Relaxed structures from a DFT study of Ga on Hf's site near the interface of amorphous HfO2 on amorphous InGa3Zn2O8

They can include metastable forms and reference structures, such as a clean host or a free molecule. Learned potentials proposed many of the starting structures, and made any amorphous part.

A periodic cell (Ga61Hf79In20O320Zn40, net moment 1 μB), relaxed in HSE06:
520
Lattice="11 11 0 -11 11 0 0 0 25.96" pbc="T T T"
O -4.749 8.404 0.016
O 6.238 8.425 0.02
Ga 0.847 15.845 0.149
Ga 0.852 4.867 0.173
O 0.632 1.355 0.402
O 0.631 12.346 0.396
Ga -9.213 9.364 0.557
Ga 1.792 9.384 0.567
O 4.487 5.76 0.743
O -6.726 10.991 0.661
O 4.29 10.994 0.671
O 4.501 16.753 0.728
O 0.464 19.102 0.845
O -0.739 5.865 0.942
O 0.466 8.122 0.852
O -7.578 8.461 0.903
O 3.419 8.469 0.922
O -0.739 16.843 0.923
Zn -6.245 12.895 0.982
Zn 4.763 12.895 0.994
In -1.247 2.443 1.114
In -1.248 13.434 1.094
O -3.296 9.974 1.295
O 7.716 9.967 1.292
O 1.812 16.509 1.638
O 1.81 5.523 1.662
O -3.826 5.858 1.707
Zn 7.293 11.848 1.694
Zn -3.715 11.86 1.684
O -3.827 16.85 1.69
Zn -3.938 7.974 1.782
Zn 7.065 7.968 1.769
In -1.225 9.806 1.834
In 9.783 9.803 1.82
O -9.961 10.376 1.95
O 1.039 10.384 1.965
Ga -6.517 9.772 2.087
Ga 4.493 9.774 2.097
Ga -9.597 12.293 2.148
Ga 1.402 12.293 2.146
O -4.791 13.622 2.132
O 6.215 13.623 2.143
Zn -5.313 15.587 2.065
Zn 5.695 15.581 2.067
O -7.85 13.032 2.189
O 3.15 13.029 2.191
Ga 0.502 17.769 2.245
Ga 0.496 6.785 2.261
O -1.998 18.781 2.341
O 0.591 3.029 2.412
O -2 7.792 2.357
O 0.589 14.024 2.398
In 3.456 17.76 2.44
Ga -2.113 5.621 2.533
In 3.453 6.77 2.459
O -1.653 11.857 2.473
O 9.346 11.855 2.477
O -2.094 14.73 2.536
Ga -2.112 16.619 2.512
O -2.097 3.734 2.555
Zn 2.606 3.85 2.703
Zn 2.606 14.849 2.689
O -5.797 8.075 2.858
O 5.209 8.076 2.869
O -5.235 11.048 2.972
O 5.775 11.05 2.985
O 1.709 7.853 3.149
O 1.716 18.84 3.132
O 4.217 4.91 3.373
O 4.218 15.909 3.363
O -0.412 5.799 3.546
O -7.667 10.165 3.474
O 3.342 10.167 3.485
O -0.414 16.794 3.531
Zn -3.456 13.889 3.592
Zn 7.542 13.885 3.612
Ga -9.497 9.645 3.725
Ga 1.509 9.655 3.741
Zn -6.954 12.007 3.701
Zn 4.048 12.011 3.707
Ga 0.153 4.076 3.898
Ga 0.152 15.071 3.882
O -0.709 9.635 3.985
O -0.705 20.631 3.97
O -9.834 11.748 4.086
O 1.171 11.748 4.099
O -2.814 6.046 4.302
O -2.824 17.051 4.275
Ga -4.26 10.631 4.447
In -1.958 7.954 4.502
Ga 6.741 10.639 4.468
In -0.913 11.784 4.508
In 10.081 11.784 4.501
In -1.959 18.954 4.482
O 1.888 4.284 4.577
O 1.886 15.286 4.56
Ga -5.569 7.857 4.708
Ga 5.437 7.867 4.72
O -3.918 8.867 4.675
O 7.086 8.875 4.687
O 3.471 6.897 4.885
O -2.974 11.926 4.944
O 3.475 17.893 4.88
O -0.754 2.958 5.041
O 8.023 11.943 4.95
O -0.748 13.957 5.032
O -4.395 14.564 5.077
O 6.613 14.56 5.106
Ga 3.457 5.053 5.166
Ga 3.456 16.047 5.156
O -7.316 12.951 5.28
O 3.689 12.953 5.287
Ga -3.785 16.192 5.53
Ga -3.774 5.188 5.562
O 1.614 9.29 5.6
O 1.608 20.286 5.58
O -5.1 6.426 5.721
O 5.893 6.428 5.726
O -5.14 11.208 5.959
O 5.867 11.212 5.984
In -9.095 12.233 6.017
In 1.917 12.225 6.032
Ga 2.762 8.014 6.137
Ga 2.759 19.015 6.124
Zn -5.929 13.901 6.153
Zn 5.072 13.898 6.177
O -6.43 8.676 6.338
O 4.576 8.667 6.361
O -1.265 18.886 6.435
O -1.268 7.887 6.458
O -0.2 0.313 6.558
O -0.186 11.311 6.576
Zn 0.014 9.308 6.702
Zn 0.009 20.311 6.677
Ga -0.548 3.385 6.809
O 4.082 4.525 6.843
Ga -3.57 12.053 6.75
Ga 7.44 12.081 6.764
Ga -0.523 14.391 6.795
O 4.07 15.522 6.835
Ga -6.262 10.359 7.106
Ga 4.751 10.352 7.128
O -3.04 16.182 7.238
O 1.055 2.619 7.321
O -0.448 5.127 7.305
O -3.041 5.179 7.28
O 1.073 13.629 7.323
O -0.447 16.133 7.294
Zn -5.334 7.228 7.416
Zn 5.669 7.203 7.438
O -7.974 10.989 7.382
O 3.044 10.992 7.402
O -4.674 13.3 7.545
O -1.91 2.317 7.578
Ga -1.858 6.598 7.628
O -1.884 13.317 7.556
O 6.321 13.302 7.58
Ga -1.869 17.607 7.606
O 2.078 7.379 7.717
O 2.061 18.417 7.711
O 8.302 10.744 7.785
O -2.688 10.75 7.79
O -3.589 7.637 8.237
O 7.424 7.623 8.221
Ga 9.904 11.636 8.189
Ga -1.088 11.652 8.198
Zn 0.943 5.864 8.292
Zn 0.944 16.886 8.268
O -5.215 10.389 8.598
O 5.791 10.363 8.627
In -3.284 14.588 8.6
In -3.306 3.596 8.681
O 0.444 9.76 8.673
O 0.414 20.787 8.658
Ga 4.226 4.642 8.781
Ga 7.457 9.382 8.85
Ga 4.223 15.661 8.768
O -6.441 6.649 8.893
O 4.577 6.623 8.943
Ga -3.539 9.405 8.858
Ga -8.795 10.313 8.892
Ga 2.216 10.324 8.912
Zn 1.801 2.634 9.017
Zn 1.786 13.642 9.036
O -0.776 6.88 9.221
Zn -5.518 12.522 9.172
Zn 5.479 12.523 9.198
O -7.208 13.854 9.161
O 3.787 13.868 9.171
O -0.784 17.893 9.198
Ga 2.868 18.38 9.448
Ga 2.861 7.366 9.455
O 2.397 5.432 9.613
O -7.526 9.168 9.577
O 3.47 9.151 9.579
O -4.942 15.588 9.568
O 6.026 15.633 9.555
O 2.386 16.452 9.598
Ga -0.249 8.673 10.036
O -9.037 11.749 9.969
O 1.966 11.765 9.98
O -1.065 11.978 10.03
O 9.899 11.976 10.02
O -3.778 13.015 10.025
Ga -0.267 19.674 10.008
O -2.029 9.309 10.122
O 8.95 9.302 10.119
O 7.178 13.057 10.1
In -4.652 6.638 10.185
In 6.338 6.585 10.241
O -2.098 15.155 10.368
O -2.117 4.147 10.453
O -4.552 8.839 10.484
O 6.424 8.768 10.485
O 1.37 7.796 10.631
O 1.356 18.822 10.598
Ga -1.423 5.854 10.69
Ga -6.121 9.881 10.672
Ga 4.881 9.85 10.675
Ga -1.417 16.854 10.655
O 1.153 3.119 10.758
O -6.141 11.702 10.783
O 4.836 11.67 10.784
O 1.139 14.138 10.777
Ga -2.662 11.932 11.006
Ga 8.308 11.931 11.009
Zn -10.525 11.422 11.108
O -2.832 6.85 11.165
Zn 0.505 11.435 11.157
In -7.693 12.948 11.216
In 3.334 12.984 11.211
O -2.825 17.831 11.173
Ga 1.869 4.767 11.416
Zn -3.72 14.494 11.384
Ga 1.856 15.804 11.403
Zn 7.266 14.477 11.578
O 3.566 3.962 11.72
O 0.006 5.305 11.691
Ga -3.021 8.819 11.679
Ga 7.961 8.794 11.668
O 3.533 15.005 11.725
O -0.014 16.314 11.692
O 0.091 20.584 11.84
O -5.886 6.664 11.861
O 0.113 9.579 11.86
In -0.7 3.132 12.037
O 5.245 6.505 12.019
In -0.695 14.145 12.062
O -3.242 10.7 12.219
O 7.675 10.676 12.184
O 4.516 9.278 12.372
O -6.466 9.362 12.379
Ga 1.177 8.006 12.517
O 8.378 13.085 12.5
O -2.66 13.154 12.462
Ga 4.736 16.058 12.53
Ga 1.156 19.032 12.489
Ga 4.657 4.956 12.706
O -0.007 1.264 12.791
O 2.184 6.255 12.844
O -0.007 12.288 12.836
O 2.118 17.317 12.82
O 2.827 11.913 12.913
O -4.638 15.182 12.876
O -8.159 11.938 12.955
O 6.219 15.094 12.977
Zn 5.731 8.024 13.234
Zn -5.276 8.053 13.174
O 1.267 3.676 13.331
O -0.366 7.372 13.402
O -3.368 8.232 13.358
O 7.63 8.249 13.361
O 1.265 14.707 13.372
O -0.382 18.411 13.411
Zn -0.655 10.403 13.455
Zn 10.403 10.403 13.463
Zn 3.477 10.177 13.616
Zn -7.49 10.213 13.657
O -1.294 4.194 13.804
O -1.312 15.225 13.803
Hf 0.27 5.488 13.875
Hf 0.251 16.52 13.878
Hf 1.538 1.889 14.117
O 2.154 8.549 14.079
Hf 7.417 11.786 14.078
Hf -3.571 11.915 14.104
Hf 1.612 12.926 14.11
O 2.123 19.631 14.05
O 4.323 16.272 14.376
O 4.378 5.127 14.512
Zn -2.07 7.425 14.533
Zn -2.049 18.497 14.536
O -2.102 10.736 14.724
O 8.941 10.677 14.712
O 5.743 13.003 14.709
O -5.247 13.28 14.73
Hf 3.192 17.945 14.709
Hf 3.223 6.849 14.764
O -6.075 7.998 14.945
O 4.933 7.909 14.997
O 0.498 10.708 15.04
Hf 5.727 14.997 15.047
O -10.444 10.828 15.057
O -4.905 10.752 15.227
O 6.131 10.593 15.264
O 8.455 13.118 15.33
O -2.473 13.162 15.345
Ga -5.325 15.053 15.343
O 1.661 5.636 15.385
O 1.658 16.714 15.363
O -7.676 10.624 15.544
O 3.283 10.593 15.499
O -8.041 13.438 15.513
O 3.092 13.47 15.477
O -3.676 5.034 15.579
O -0.929 5.936 15.603
O -0.952 16.962 15.611
O 0.337 2.231 15.743
O -3.794 16.058 15.655
Hf -1.866 4.065 15.806
O 0.516 13.086 15.799
Hf -1.992 15.151 15.78
O -3.06 7.924 16.137
Hf 1.583 9.43 16.137
Hf -1.033 11.841 16.109
Hf 9.927 11.848 16.107
Hf 4.617 11.966 16.113
Hf -6.41 12.104 16.064
Hf -9.409 9.467 16.156
O -3.026 18.919 16.152
Hf 6.174 8.848 16.448
Hf -4.846 8.907 16.415
O 2.71 7.642 16.615
O 2.741 18.714 16.588
O -0.008 8.095 16.707
O 0.009 19.112 16.711
O 5.41 14.952 17.033
O -0.061 15.087 17.01
O -0.063 4.128 17.074
Hf 0.668 6.195 17.086
Hf 1.852 13.983 17.147
Hf 0.646 17.178 17.072
Hf 1.791 2.998 17.154
O -5.652 15.014 17.16
O -5.504 7.202 17.509
O -0.883 10.373 17.495
O 10.095 10.385 17.503
O 5.491 7.195 17.597
O -5.113 12.219 17.603
O 5.967 12.207 17.608
O -2.566 4.285 17.712
Hf -1.876 8.503 17.725
O -2.564 15.272 17.735
Hf -4.161 5.626 17.792
Hf -1.865 19.487 17.755
O -1.5 1.845 17.875
O -3.51 9.735 17.864
O 4.93 9.723 17.902
O 7.482 9.677 17.922
O -8.848 10.1 17.893
O 2.164 10.073 17.881
O -1.463 12.805 17.89
O -7.544 12.899 17.896
O 3.516 12.859 17.866
Hf -4.191 16.589 17.854
O 2.153 4.829 18.022
O -6.039 9.683 17.961
O 2.156 15.837 17.992
Hf -7.313 8.075 18.436
Hf 3.685 8.078 18.45
O 1.007 1.767 18.55
O 1.089 12.793 18.572
O -2.768 6.859 18.668
O -2.764 17.835 18.689
Hf -5.77 13.825 18.835
Hf 5.286 13.835 18.798
Hf -0.966 3.659 18.91
O -0.255 5.772 18.919
Hf -0.937 14.627 18.88
O -0.253 16.746 18.903
O 1.659 7.513 19.001
O 1.658 18.512 18.987
Hf -4.623 10.934 19.203
Hf 6.408 10.937 19.215
Hf 10.07 11.439 19.242
Hf -0.949 11.387 19.261
Hf -8.353 11.506 19.314
Hf 2.679 11.491 19.298
O 6.075 15.768 19.412
O -0.875 8.448 19.537
O -4.876 15.706 19.52
O 3.837 17.436 19.646
O -0.868 19.413 19.553
O 3.831 6.429 19.673
O -4.114 13.069 19.797
O 6.915 13.101 19.806
Hf 1.768 5.622 19.927
Hf 1.773 16.621 19.909
O -6.408 11.937 19.988
O 4.633 11.932 19.975
O -7.755 9.414 20.091
O 3.272 9.413 20.091
O -2.667 10.792 20.106
O 8.363 10.81 20.113
O -10.238 10.776 20.163
O 0.78 10.78 20.163
O 0.712 3.902 20.327
O -2.157 4.541 20.272
O 0.74 14.892 20.314
O -2.114 15.501 20.292
Hf -1.554 6.52 20.44
O -1.1 13.053 20.433
O 4.194 14.437 20.425
Hf -1.55 17.493 20.446
O -1.15 2.091 20.458
Hf 0.958 8.771 20.508
O -6.851 14.451 20.458
Hf 0.958 19.765 20.508
O 6.138 9.748 20.916
O -4.885 9.759 20.924
O -8.671 12.605 21.135
O 2.385 12.575 21.128
Hf 4.713 5.33 21.213
Hf -3.472 14.307 21.247
Hf 4.732 16.325 21.166
O 0.393 6.805 21.273
O -2.964 7.696 21.317
Hf 7.597 14.27 21.29
O 0.402 17.778 21.264
O -2.943 18.689 21.333
Hf 0.535 2.301 21.543
Hf 0.583 13.268 21.496
O 2.658 16.6 21.731
O 2.636 5.609 21.757
Hf -2.932 9.638 21.799
Hf 8.098 9.635 21.798
Hf -6.647 9.054 21.863
Hf 4.373 9.061 21.87
O -0.762 9.483 21.92
O -0.733 20.472 21.933
O -4.378 4.916 21.976
O -5.727 7.187 22
O 5.269 7.195 22.015
Hf -6.828 13.014 22.013
Hf 4.218 13.007 21.992
O -4.396 15.933 22.032
O 2.272 8.455 22.142
O 2.27 19.436 22.142
O -1.885 5.734 22.485
O -6.793 10.969 22.529
O 4.26 10.973 22.535
O -4.819 13.168 22.502
O 6.229 13.158 22.515
O -1.887 16.739 22.517
O -2.299 2.819 22.929
Hf -3.786 6.689 22.941
O -2.345 13.807 22.873
O -6.797 14.98 22.916
O 4.23 14.968 22.89
Hf -3.785 17.707 22.963
O 0.469 3.482 23.138
Hf 1.619 6.79 23.076
O 0.481 14.44 23.106
Hf 1.619 17.764 23.064
O 0.411 0.947 23.246
O 0.421 11.924 23.225
O -3.858 8.725 23.469
O 7.119 8.754 23.451
O 8.666 10.748 23.486
O -2.362 10.759 23.482
Hf -0.374 10.159 23.723
Hf -0.339 21.15 23.737
Hf -1.327 15.315 23.797
Hf -1.345 4.381 23.855
O 0.324 8.229 23.974
O -6.751 8.928 24.014
O 4.243 8.933 24.021
O -7.852 12.714 24.029
O 3.169 12.713 24.015
O 0.338 19.206 23.971
O 3.077 6.373 24.417
Hf -3.917 13.232 24.388
Hf 7.099 13.229 24.418
O 3.084 17.356 24.404
O 0.291 5.81 24.507
O -5.229 5.978 24.459
O 5.762 5.988 24.48
O 0.282 16.784 24.484
Hf -7.09 10.863 24.561
Hf 3.935 10.871 24.568
Hf 1.256 2.188 24.679
O -2.56 6.67 24.738
O -4.933 11.331 24.697
O 6.09 11.331 24.717
Hf 1.271 13.155 24.663
Hf 4.124 4.504 24.792
Hf 4.125 15.486 24.767
O -2.604 17.76 24.767
O -2.996 3.988 25.006
O -9.091 10.306 24.966
O 1.936 10.332 24.983
O -2.98 14.987 24.97
Hf -3.527 9.947 25.131
Hf 7.492 9.938 25.126
Hf -0.825 7.377 25.392
Hf -6.392 7.461 25.352
Hf 4.602 7.474 25.367
O -5.59 14.029 25.404
O 5.409 14.022 25.409
O 2.312 14.819 25.448
Hf -0.822 18.358 25.378
O -0.344 3.513 25.536
O 2.313 3.833 25.474
O -1.422 9.43 25.488
O -0.342 14.485 25.503
O -1.395 20.432 25.49
Zn -3.798 5.53 25.798
Zn -3.777 16.519 25.782
O -2.798 12.358 25.885
O 8.221 12.361 25.904
